First-principles data

compound	space group	case	functional	remark	result
alpha-cristobalite SiO$_2$ (101) surface, single silanol coverage 4.9 /nm²	-	reaction O-Hf(NEt2)3* + H → O-Hf(NEt2)2* + HNEt2 (ligand's removal by a hydrogen atom; following O-H* + Hf(NEt2)4 → O-Hf(NEt2)3* + HNEt2; the grafted Hf is bonded to one O and one OH of the surface), A = 1.63 nm² per surface cell	r2SCAN+rVV10	the surface has already gained unpaired spins	zero-point vibrational contribution to ΔE$_{ads}$ in the pre-reaction state 0.16 eV
a-In-Zn-O (cation ratio In:Zn = 1:2)	-	Zn atom (bonded to 4 O; 2.49 Å from the defect) at an O vacancy holding two H (charge +2; as one H on metal and a hydroxyl; the missing O was bonded to 1 In and 3 Zn; nearest metals Zn at 1.7 Å, In at 1.9 Å, Zn at 2.2 Å, Zn at 2.7 Å and In at 3.3 Å)	LAK on r2SCAN geometries	such values missed their lab check; a learned potential made the glass	⁶⁷Zn quadrupole coupling C_Q (eQV_zz/h) 34.4 MHz
adsorbate-free NiO(100)	-	etch step *OH + *OH → *O + H2O(g) (H2O forming from OH and a neighbouring OH; once the site has reacted with 2 HBr), surface area of 1.38 nm² per cell	rev-vdW-DF2//r2SCAN+rVV10	not checked against measurements; includes a rearrangement after desorption; no Hubbard U; other bonds change too	energy change on desorption of the gaseous product -0.33 eV
O interstitial near the interfaces of a Hf$_{0.5}$Zr$_{0.5}$O$_2$/SiO$_2$/Si(001) gate stack	-	in a-SiO$_2$ at a distance of 0.9 Å from interface 1, where the upper Si(001) surface meets SiO$_2$, attached to 2 Si when q = +1 and 2 Si when q = -2	r2SCAN	one site in one model; its rebonding leaves an atom further out short of a bond; the defect moves or rebonds away from this site; not converged with the cell's size; its depth differs with its charge; the same calculation in HSE06 missed its lab check	effective correlation energy U (negative for negative-U behavior), charge state -1 -2.08 eV
alpha-quartz GeO$_2$	P3$_1$21	tin interstitial migration, path: the lowest for long-range travel along one line, charge +4	HSE06	depends on the cell's size; not checked against measurements	migration energy barrier 0.85 eV
GeTe	R3m	polar rhombohedral structure, in uniaxial strain normal to (11-20), lateral lattice held	r2SCAN	past the first instability in r2SCAN	in-plane normal stress component parallel to [1-100] at the stress maximum (positive if tensile) 3.20 GPa; in-plane normal stress σ ⊥ [1-100] at σ$_{max}$ (+ for tension) 0.95 GPa; min. Ge-Te distance at max. stress (neighbors defined at zero strain) 2.77 Å; maximum Ge–Te bond length at peak stress (bonds as defined in the unstrained crystal) 3.84 Å
Langmuir–Hinshelwood step RhF$_6$* + Si* → RhF$_5$* + SiF* on the (111) surface of Rh precovered with 9.9 Si per nm²	-	in-plane cell area 1.01 nm²	rev-vdW-DF2	this method missed its lab check on clean surfaces' barriers; the surface itself rearranges; only an estimate, as no saddle converged	transition-state destabilisation relative to the clean surface, both energies referenced to the gas (positive = less stable) -1.73 eV
hydroxylated monoclinic ZrO2(-111), with 4.5 bridging OH per nm²	-	surface Zr atom (bonded to 6 O, and to N of the adsorbate; 1.3 Å below the adsorbate-free surface's top heavy atom) beside the adsorbed product of the step O-H* + O-Hf(NMe2)3* → (O)2Hf(NMe2)2* + HNMe2 (earlier: Hf(NMe2)4 binds at O-H and loses NMe2 as HNMe2), coverage 0.75 per nm²	r2SCAN ΔSCF on r2SCAN+rVV10 geometries	its lab check passed, but had no case like this; its calibration, in a metal, may not carry over; the product may have lower forms; less sure for a transition metal in a compound	BE(Zr 3d5/2) relative to E$_{vac}$ of the surface prior to adsorption (single-line experimental calibration) 185.98 eV